Calculated properties

Crystal & Symmetry & System & Functional & Result \\
\hline
NaRh$_2$O$_4$ & Pmmn & (010) face & r2SCAN meta-GGA & surface energy 0.48 J/m^2 \\
CsLi$_2$Au$_4$ & P4/mmm & - & r2SCAN meta-GGA & cell volume per atom 22.0 Å^3/atom \\
BeZn2Si3As6 & Fdd2 & - & r2SCAN meta-GGA & cell volume per atom 20.6 Å^3/atom \\
NaSn$_6$Ge$_{24}$TcTe$_{32}$ & Cm & (001) face & r²SCAN+rVV10 & surface energy 0.36 J/m^2 \\